r2SCAN meta-GGA gives Sr2MgWO6 (strontium magnesium tungstate) in C2/m a distance to the next valence band of 0.03 eV.
r2SCAN meta-GGA predicts that TlTaV2O8 in Pnma has a distance to the next valence band of 0.00 eV.
r2SCAN meta-GGA gives Rb5CuO2(CO3) in Pmm2 a distance to the next valence band of 0.05 eV.
r²SCAN+rVV10 gives Tl2HfI5Cl in I4mm a distance to the next valence band of 0.00 eV.
r2SCAN meta-GGA gives PtSiSb in P21/c a distance to the next valence band of 0.98 eV.
r²SCAN+rVV10 predicts that K3Pm2AcSe6 in C2/m has a distance to the next valence band of 0.00 eV.
r2SCAN meta-GGA gives ZnScGaO4 in R3m a distance to the next valence band of 0.00 eV.
r2SCAN meta-GGA gives CaGa2O(BO3)2 in R32 a distance to the next valence band of 0.00 eV.
r²SCAN+rVV10 predicts that SrSb2S4 in P21/c has a distance to the next valence band of 0.00 eV.
r²SCAN+rVV10 gives C12H28O4P2PtS4 in P-1 a distance to the next valence band of 0.12 eV.
r²SCAN+rVV10 predicts that C17H16Br2N2 in P21 has a distance to the next valence band of 0.00 eV.
r2SCAN meta-GGA predicts that AgHgVO4 in C2 has a distance to the next valence band of 0.17 eV.
r2SCAN meta-GGA predicts that NaCaHoH6 in P-6 has a distance to the next valence band of 0.13 eV.
r2SCAN meta-GGA gives Ca2AcCuS4 in Cmcm a distance to the next valence band of 0.01 eV.
r²SCAN+rVV10 gives CsS3 in P-1 a distance to the next valence band of 0.00 eV.
r²SCAN+rVV10 predicts that YMgInCl6 in P-31c has a distance to the next valence band of 0.45 eV.